With DFT-HSE06, we obtain for Li3H3N2 [Pm, No. 6] a computed minimum direct band gap of 3.486 eV. Calculations on rock-salt PbSe [Fm-3m] with DD-r2SCANH+SOC yield a computed minimum direct band gap of 0.159 eV. Experimentally, it has a smallest direct gap of 0.29 eV (rocksalt, 300 K, direct).